Y2AsPO8 (space group I-4m2) by PET-OMAD-S (machine-learned potential) → transverse speed of sound in a polycrystal 3.598 km/s, elastic Debye temperature 515.2 K